According to RPBE//rev-vdW-DF2, the reaction Ru(C6H6)(chd)* → Ru(chd)* + C6H6* on Ru(0001) precovered with 5.0 O per nm² (1.59 nm² cell, chd: 1,3-cyclohexadiene) (remark: any barrier to entering the layer is left out; DFT didn't follow the whole path; the saddle is mainly another motion than the bond's breaking) has an energy of the activated complex relative to the reactant in the gas phase of 2.15 eV.
According to RPBE//rev-vdW-DF2, C$_{2}$H$_{6}$(ads) → 2 CH$_{3}$(ads) on Mo(110) (remark: only an estimate, as no saddle converged) has an energy of the activated complex relative to the reactant in the gas phase of 1.96 eV.
At the r2SCAN+rVV10//rev-vdW-DF2 level, the elementary step Ir(CH$_{2}$CHCH$_{2}$)(CO)$_{3}$* + * → Ir(CH$_{2}$CHCH$_{2}$)(CO)$_{2}$* + CO* on Ir(111) (remark: the same calculation in rev-vdW-DF2 missed its lab check; it probably has a faster way to split) shows an energy of the activated complex relative to the reactant in the gas phase of -4.48 eV.
At the RPBE//rev-vdW-DF2 level, HI* → H* + I* on I-precovered Rh(111) (6.0 I atoms/nm²) (lateral cell area: 1.01 nm²) (remark: any barrier to entering the layer is left out; the saddle is mainly another motion than the bond's breaking) shows an energy of the activated complex relative to the reactant in the gas phase of 0.59 eV.